Computed values

EAM (force field) predicts that Al<sub>3</sub>CuNi<sub>2</sub> in Cmmm has a volume of 13.5 Å³/atom.

PBE predicts that LiNaNb<sub>2</sub>O<sub>6</sub> in R3 has a lattice constant a of 5.393 Å, a lattice constant c of 14.00 Å, a density of 4.402 g/cm³, a mean distance to the nearest neighbour of 1.960 Å and a mean distance from Nb to its 3 nearest neighbours of 1.886 Å.